First-principles data

compound  case  functional  remark  result
atomic N adsorbed on bare θ-TaN(0001), ending in Ta  coverage 1.12 per nm²  vdW-DF2  the same calculation in r2SCAN+rVV10 missed its lab check; the surface is metastable, as it has a lower form  adsorption energy (negative if bound) -7.60 eV; E(adsorbate/surface) − E(surface) − ½E(N2) -2.49 eV
tmeda adsorbed on Co(0001)  tmeda: tetramethylethylenediamine  RPBE//rev-vdW-DF2  the same calculation in rev-vdW-DF2 missed its lab check  adsorption energy E_ads (negative = bound) 0.56 eV; formation energy E_f with respect to gaseous CH4, NH3 and H2 7.72 eV
HCOOH on the pristine trigonal α-quartz SiO2 (0001) surface closed by siloxane bridges  associative (non-dissociative) adsorption at 0.70 nm⁻²  r2SCAN+rVV10  not checked against measurements  adsorption energy (negative if bound) -0.36 eV
SiCl4/α-Al2O3(0001), hydroxylated (terminal OH: 5.1 nm⁻², bridging OH: 5.1 nm⁻²)  associative (non-dissociative) adsorption at 0.73 nm⁻²  HSE06-D3//r2SCAN+rVV10  not checked against measurements; at best metastable, as a reacted form is lower in r2SCAN+rVV10  adsorption energy (negative if bound) -0.50 eV